DFT results

| Crystal | Symmetry | expt. | Theory | Result |
|---|---|---|---|---|
| Co2Cu | P-3m1, #164 | - | r2SCAN | atomic volume 11 Å3/atom |
| CaHfCu10 | Pmmm, #47 | - | r2SCAN | DOS at the Fermi level 0.53 per eV per atom |
| Ba3Au3P2 | Cmcm, #63 | - | r²SCAN+rVV10 | atomic volume 28 Å3/atom |
| Sc2Rh4ZnSn | R-3m, #166 | - | r2SCAN | compression modulus 172 GPa |
| Ba2SnAs2 | P2_1/c, #14 | - | r²SCAN+rVV10 | average Ba Bader charge 1.31 e; average Sn Bader charge 0.10 e; average As Bader charge -1.36 e |
| Rb2Mn(SeO4)2·6H2O | P2_1/c, #14 | size of the birefringence 0.0164 (monoclinic Tutton's salt, single crystal, at 589 nm) | r²SCAN+U shifted to the HSE06 gap | static refractive index n(0) 1.54; high-frequency relative permittivity 2.39; n(589 nm) 1.56; Δn(λ → ∞) 0.010; Δn at 589 nm 0.010; νd 60 |
| C26H30Cl2F2N4O2Pd | P-1, #2 | - | r²SCAN+rVV10 | bulk-to-shear modulus ratio 2.12; speed of longitudinal sound waves 3.50 km/s; shear-wave speed cs 1.88 km/s; average speed of sound 2.10 km/s; Debye temp. 298 K; minimum lattice thermal conductivity 0.92 W/(m·K) |
| Ca3LaAu2 | Pmc2_1, #26 | - | r2SCAN | La-site Vzz 7.81 ×10²¹ V/m²; η of the EFG at La 0.37; unsigned quadrupole coupling constant (QCC) of La 38.9 MHz; highest nuclear quadrupole resonance frequency of lanthanum 8.22 MHz |